When orthorhombic rubidium palladium sulfide (Rb₂Pd₃S₄) in Fmmm is calculated with r2SCAN, the bulk modulus B0 is 26 GPa.
We ran r2SCAN on tetragonal Gd₃Mg₂AlSi₂O₁₂ in I4₁/acd and found that its bulk modulus B0 is 164 GPa.
When triclinic PbMo₂O₅(SeO₃)₂ in P-1 is calculated with r²SCAN+rVV10, the bulk modulus B0 is 42 GPa.
We ran r²SCAN+rVV10 on monoclinic cadmium zinc iodide (Cd₂Zn₅I₁₂) in P2₁/m and found that its bulk modulus B0 is 15 GPa.
When tetragonal RuSi₂O₆ in P4₂/mnm is calculated with r2SCAN, the bulk modulus B0 is 296 GPa.
When orthorhombic potassium silver molybdenum oxide (KAgMo₃O₁₀) in Pnma is calculated with r²SCAN+U, the bulk modulus B0 is 41 GPa.
When rhombohedral scandium hafnium titanium nitride (ScHf₂Ti₆N₉) in R-3 is calculated with r2SCAN, the bulk modulus B0 is 273 GPa.
When cubic Cs₆Ga₁₂Ge₁₃Si₄Sb₅ in F-43m is calculated with r²SCAN+rVV10, the bulk modulus B0 is 52 GPa.